Calculated properties

ordered Mg₀.₇₅Zn₀.₂₅O (space group Pm3̄m), neutral Zn vacancy defect, 32-atom cell, from the pure elements / DFT-LDA (remark: doubtful: it includes the strain energy of another functional's geometry) / energy of formation 4.7 eV
RuCuAl4 (space group P4/mmm), neutral Al interstitial, 24-atom cell, from the pure elements / DFT (PBEsol) / energy of formation 0.8 eV